First-principles data

| crystal | symmetry | functional | result |
|---|---|---|---|
| Cs6V3Br14 | P3 | r2SCAN+U+rVV10 | minimum V–Br interatomic distance 2.38 Å; minimum Cs–Br interatomic distance 3.42 Å |
| Ba2FeS3 | Pnma | r2SCAN+rVV10 shifted to the HSE06 gap | calculated optical absorption onset relative to E_g 0.01 eV; direct optical absorption onset E_onset at 10 μm⁻¹ 2.55 eV; optical absorption coefficient for vertical transitions at a wavelength of 589 nm 0.00 per μm; theoretical maximum power conversion efficiency of a 0.5 μm thick solar cell from direct absorption 12.3 % |
| LuBiSe3 | R3m | r2SCAN+rVV10 | electron effective mass in the ab plane 0.27 m_0; effective electron mass in the c direction 0.87 m_0 |
| ZrTiZnN | Cmcm | DFT (r2SCAN) | ε_1 at 633 nm 1.7; ε_2 at 633 nm 24 |